Ge(111), with one H on each top Ge atom, etch step (*Ge)3Ge(CH3) + H2O(g) → (*Ge)2Ge(CH3)(OH) + *GeH (H2O breaking the Ge-Ge back bond), 1.25 nm² cell
functional: r²SCAN+rVV10
newly formed Ge–O bond distance in the product state: 1.82 angstrom
newly formed Ge–H bond distance in the product state: 1.54 angstrom